CoCu (R-3m), (10-11) surface, 8.5 Å film; hybrid DFT (HSE06); largest spin moment on one atom 2.049 μB
TaCoNiSi3 (R3m, No. 160); MACE-MPA-0 (machine-learned potential); shear modulus (Hill average) 55.44 GPa; Young's modulus (Hill average) 150.6 GPa; elastic constant C11 240.8 GPa; elastic constant C12 125.3 GPa; elastic constant C13 148.0 GPa; elastic constant C33 277.1 GPa